Calculations on Nb5SnSe8 (C2/m) with r²SCAN yield a shear modulus of 33 GPa and a Young's modulus of 87 GPa. Calculations on a (20-1)-oriented InRb2Ge4As7 surface (Cm) with r²SCAN (remark: perhaps lowered by a distortion) yield a surface energy per unit area of 0.3 J m⁻². With r²SCAN, we obtain for Pd8Fe (I4/mmm) a mean atomic volume of 15 Å³/atom. With r²SCAN, we obtain for FeNbB (P-62m) a signed spin polarisation of the current (majority +, minority −) of -13 %, a minimum plasma energy ħω_p over all directions of 1.79 eV, a ħω_p (largest principal component) of 2.89 eV, a resistivity × mean free path (ρλ) of 26.0 10⁻¹⁶ Ω m², a best-axis ρλ product of 16.7 10⁻¹⁶ Ω m² and a ρλ along the worst axis of 36.0 10⁻¹⁶ Ω m².